First-principles data

hydroxylated monoclinic HfO2 (-111) facet with 2.3 terminal OH and 2.3 μ-OH groups per nm², surface Hf atom (bonded to 6 O, and to F of the adsorbate; 1.5 Å below the adsorbate-free surface's top heavy atom; one of 3 alike) beside the adsorbed product of the step O-H* + WF6 → O-WF5* + HF, coverage = 0.76/nm2 | HSE06 ΔSCF on r2SCAN+rVV10 geometries (remark: its lab check passed, but had no case like this; its calibration, in a metal, may not carry over; the product may have lower forms; less sure for a transition metal in a compound) | Hf 4f7/2 XPS binding energy referred to the vacuum level of the surface before adsorption and calibrated to a single measured peak: 21.62 eV
hydroxylated (010) surface of β-Ga2O3 with OH densities of 5.8 nm⁻² (terminal) and 5.8 nm⁻² (bridging), Hf atom (in C6H18HfN3; bonded to 3 N, and to 4 O of the surface) of the adsorbed product of the step O-H* + Hf(NMe2)4 → O-Hf(NMe2)3* + HNMe2, coverage = 0.73/nm2 | r2SCAN ΔSCF on r2SCAN+rVV10 geometries (remark: its lab check passed, but had no case like this; its calibration, in a metal, may not carry over; the product may have lower forms; less sure for a transition metal in a compound) | Hf 4f7/2 XPS binding energy referred to the vacuum level of the surface before adsorption and calibrated to a single measured peak: 20.49 eV
dried amorphous SiO2 substrate with exposed, strained silicon sites and 1.4 × 10¹⁴ free OH groups per cm², Hf atom (in HfI4; bonded to 4 I, and to O of the surface) of reacted HfI4 (inserted into a surface Si-O bond), coverage = 0.69/nm2 | r2SCAN ΔSCF on r2SCAN+rVV10 geometries (remark: its lab check passed, but had no case like this; one small patch, and a learned potential made the glass; the surface is metastable, as it has a lower form; its calibration, in a metal, may not carry over; other products may be lower; less sure for a transition metal in a compound) | Hf 4f7/2 XPS binding energy referred to the vacuum level of the surface before adsorption and calibrated to a single measured peak: 22.72 eV